monoclinic HfO2 in P21/c, Nb on Hf's site next to Si on Hf's site, charge -1, spin 1, about C1 symmetry, nucleus: Hf with 7 O at 2.04 to 2.26 Å, 3.57 Å from the atom with the most spin
functional: HSE06 hybrid DFT
remark: hardly checked against measurements for such a metal; the isotropic part lacks core polarization
¹⁷⁷Hf isotropic hyperfine parameter a<sub>iso</sub>: 5.83 MHz
dipolar ¹⁷⁷Hf hyperfine coupling constant T (A∥ = a<sub>iso</sub> + 2T): -0.20 MHz

4H-silicon carbide, pair made of silicon on the carbon site and a magnesium atom occupying a silicon lattice site, kk configuration on the C and Si sublattices, M = 1 μ_B (q = +1) and 0 μ_B (q = 0), metastable structure at q = +1
functional: HISS
remark: one charge is never the lowest (negative U); such values missed their lab check
vertical luminescence energy for conduction-band electron capture, initial defect charge +1: 2.42 eV
vertical optical ionization energy, electron to the conduction band, initial charge state 0: 3.37 eV
vertical emission energy for recombination of a valence band hole with the defect in charge state 0: 0.31 eV
vertical hole photoionization energy of the defect in charge state +1: 1.26 eV